VLiF$_{6}$ (Fm$\bar{3}$m) was studied in PBE0, where its theoretical E$_{g}$^dir equals 5.632 eV.
Within GW (G0W0 from r2SCAN), AlYLi$_{2}$SeS$_{3}$ (Pm) is found to have a theoretical energy gap of 2.71 eV.
AlIn$_{3}$SbAs$_{3}$ (R3m) was studied in PET-OMat-S (machine-learned potential), where its average volume per atom equals 29.8 Å³ per atom.
Measurements on ScBr3 (R-3) find an optical gap of 3.5 eV (p to d band edge, approximate, optical absorption). scandium(III) bromide (ScBr$_{3}$) (Pm$\bar{3}$m) was studied in DFT-PBEsol, where its theoretical energy gap equals 1.89 eV.